Calculated properties

molybdenum monocarbide [I4_1md]; r2SCAN meta-GGA; magnetization M 0.00 μ_B/atom
CsRaBiTeO6 [R-3m]; DFT (PBEsol); magnetization M 0.00 μ_B/atom
MoNiP8 [P-31c]; r2SCAN meta-GGA; magnetization M 0.00 μ_B/atom
ordered Co3Ge0.4Si0.6 [Immm]; r2SCAN meta-GGA; magnetization M 1.07 μ_B/atom